First-principles data

- amorphous InGaZnO4, In atom (bonded to 4 O and 1 H; to 5 O without the defect; 2.04 Å from the defect) at an O vacancy holding one H (charge +1; as H on metal; the missing O was bonded to 1 In and 3 Zn; nearest metals Zn at 1.9 Å, Zn at 2.0 Å, In at 2.0 Å, Zn at 2.8 Å and Zn at 3.3 Å): r²SCAN (remark: not checked against measurements; a learned potential made the glass; includes a lasting rearrangement of the glass; without the cell's charged background, about 0.2 eV higher per unit of positive charge; with the core hole its sign may differ) In 1s binding energy shift in the initial-state approximation, relative to the In mean in the pristine film 0.41 eV, In 1s binding energy shift in the initial-state approximation, relative to the same atom without the defect 0.49 eV